First-principles data

Task: estimate the GGA-PBEsol result for Al6PAs5 (Cm).
Answer: softest optical mode frequency at q = 0 (negative if unstable) 72.76 1/cm